When an O atom (bonded to 1 In and 2 Ga; 2.88 Å from the defect) at an O vacancy (charge 0; the missing O was bonded to 3 Ga; nearest metals Ga at 2.2 Å, Ga at 2.3 Å, Ga at 2.3 Å, Zn at 2.8 Å and Ga at 3.1 Å) in amorphous In-Ga-Zn-O (In:Ga:Zn = 1:4:1) is calculated with HSE06 on r²SCAN geometries (remark: such values missed their lab check; a learned potential made the glass; includes a lasting rearrangement of the glass), the C_Q (e²qQ/h) of ¹⁷O is 6.45 MHz.